Simulation summary

Within TASK, Si-O• near SiO2/Si(111) (model 2) (distance from interface 2 into the amorphous SiO2: 0.7 Å) (remark: one site in one model; the same calculation in HSE06 missed its lab check) is found to have a (0/-1) charge transition level above the Si VBM of 0.10 eV.